| formula | space group | method | mean imaginary part of the interband dielectric function from 800 to 2500 nm |
|---|---|---|---|
| TbAgSn | No. 186 | r²SCAN | 12 |
| Mo3CoB3 | No. 63 | r²SCAN | 55 |